Calculated properties

With r²SCAN, we obtain for a (110)-oriented Fe3Co surface (P4/mmm, #123) (a half layer of FeCo termination above 2 Fe) an isotropic surface stress f (tensile positive) of 2.2 N/m.

With r²SCAN, we obtain for the (010) surface of LaSiP3 (P21/c) (ending in P over La, from the bulk band edges) an IP of 3.84 eV.

With r2SCAN+rVV10, we obtain for the (011) surface of AgInSeS (I212121) (ending in S over In, from the bulk band edges) an IP of 5.88 eV.

With r²SCAN, we obtain for Ge and Ti on each other's sites in Ti4GeN2 (Cmcm) (charge: 0) an energy required to interchange two atoms on nearby lattice sites of 5.53 eV.

Calculations on Se vacancy in cristobalite-like GeSe2 (I-42d) with DD-RSH-CAM yield a zero-phonon transition energy for hole capture by the q = -1 defect of 1.90 eV, a lattice relaxation energy for hole capture by the -1 charge state of 0.53 eV, an average vibrational quantum for hole capture by a center of charge -1 of 17 meV, a S (Huang–Rhys, lower bound) for h⁺ capture at q = -1 of 30.5, a classical activation barrier to radiationless hole capture at a centre of charge -1 of 0.89 eV and a peak emission energy E_em for hole capture at charge -1 (if radiative) of 1.37 eV.

With r2SCAN+rVV10, we obtain for a (0001)-oriented Ba3Bi2Te2S4 surface (R-3m, #166) (Te termination above Bi, from the bulk band edges) an IP of 5.55 eV.

Calculations on a Sb antisite on the Al site (Sb_Al) in ordered Ga0.875Al0.125Sb (F-43m, #216) with HSE (remark: further charges may be stable) yield a zero-phonon transition energy for hole capture by the q = +1 defect of 0.49 eV, a lattice relaxation energy for hole capture by the +1 charge state of 0.11 eV, an average vibrational quantum for hole capture by a center of charge +1 of 19 meV, a S (Huang–Rhys, lower bound) for h⁺ capture at q = +1 of 5.9, a classical activation barrier to radiationless hole capture at a centre of charge +1 of 0.32 eV and a peak emission energy E_em for hole capture at charge +1 (if radiative) of 0.38 eV.

With r2SCAN with HSE06 band edges, we obtain for Mn on Zn's site in SrZn2(AsO4)2 (P21/c) (site 4e at 0.43 0.07 0.72) (remark: further charges may be stable) a ZPL (e⁻ capture at q = +2) of 4.01 eV, a lattice relaxation energy for electron capture by the +2 charge state of 1.27 eV, a mean phonon energy E_ph for capture of an electron by the +2 charge state of 81 meV, a S (Huang–Rhys, lower bound) for e⁻ capture at q = +2 of 15.7, a classical barrier for electron capture by multiphonon emission at a center of charge +2 of 1.47 eV and an emission maximum assuming radiative electron capture by a center of charge +2 of 2.74 eV.

With r²SCAN, we obtain for a (001)-oriented MnGaGe surface (P4/nmm, #129) (Ga termination above Ge) an isotropic surface stress f (tensile positive) of 2.2 N/m.

With r2SCAN with HSE06 band edges, we obtain for a Ga-site vacancy (V_Ga) in defect chalcopyrite zinc selenogallate (I-4, #82) (crystallographic site 2b, atomic coordinates (0, 0, 0.5)) (remark: further charges may be stable) a (-2/-3) defect level above the top of the valence band of 1.85 eV and a (-2/-3) defect level below the bottom of the conduction band of 0.67 eV.

With r²SCAN, we obtain for the (110) surface plane of SrLaO2(O2) (Cm, #8) (O termination above O and Sr and, on the other side, La termination above O) a surface energy averaged over both terminations of 0.90 J/m2 and a tensile surface stress averaged over both faces and all in-plane directions of 0.1 N/m.

Calculations on a (011)-oriented silver pyrotungstate surface (P-1, #2) (Ag termination above O) with r²SCAN yield an isotropic surface stress f (tensile positive) of -1.1 N/m.

With r2SCAN with HSE06 band edges, we obtain for a substitutional F impurity at the O site (F_O) in Cu2ScInO4 (P-3m1, #164) (2d site at (1/3, 2/3, 0.09), at the chemical potential limit minimizing the defect formation energy) (remark: further charges may be stable) a defect formation energy with E_F halfway between the VBM and CBM of 1.37 eV.

Calculations on a (101)-oriented ZnMnHfS4 surface (Imma, #74) (a half layer of Mn termination above Zn) with r²SCAN yield an isotropic surface stress f (tensile positive) of -0.3 N/m.

Calculations on a dilute substitutional La impurity at the Nb site (La_Nb) in WC-type niobium(III) nitride (P-6m2, #187) with r²SCAN (remark: with a chemical potential of -1.63 eV for the replaced atom) yield an impurity solution energy relative to its pure element of 2.40 eV.

With HSE, we obtain for the (110) surface of AlZrSbO6 (P42nm) (ending in 2 O over O, from the bulk band edges) an electron affinity of 4.37 eV.

Calculations on BiRu2O6 (P-31m, #162) with r²SCAN yield a cell volume per atom of 12.8 Å³ per atom.

With r²SCAN, we obtain for 6H-perovskite Ba3LaIr2O9 a formation energy from the elements of -2.31 eV per atom.

With r2SCAN with HSE06 band edges, we obtain for a substitutional Mg impurity at the La site (Mg_La) in hexagonal lanthanum sesquioxide (under the most favorable growth conditions for the defect) (remark: further charges may be stable) a defect formation energy at the valence band maximum (q = +1) of 0.89 eV and a defect formation energy at the valence band maximum (q = -1) of 3.29 eV.

With HSE, we obtain for the (011) surface of Bi2ZnF12 (P-1) (ending in F over F and F, from the bulk band edges) an IP of 12.45 eV.

With r2SCAN+rVV10, we obtain for the (0001) surface of SiAsTe3 (R-3) (ending in 3 Te over Si, from the bulk band edges) an electron affinity of 4.04 eV.

With r2SCAN+rVV10 with HSE06 band edges, we obtain for Ta on In's site in zinc-blende InP (F-43m) a N_unpaired (q = +2) of 0.00, a N_unpaired (q = +1) of 1 and a N_unpaired (q = 0) of 2.

Calculations on a randomly mixed alloy of MgTi0.25Ge0.75O3 (R-3, #148) with HSE yield a theoretical E_gap of 5.42 eV.

With r²SCAN, we obtain for a randomly mixed alloy of Ru0.75Ir0.25O2 (P4_2/mnm, #136) a site-averaged size of the atomic-sphere spin moment on iridium of 0.19 μB and a site-averaged size of the atomic-sphere spin moment on ruthenium of 0.65 μB.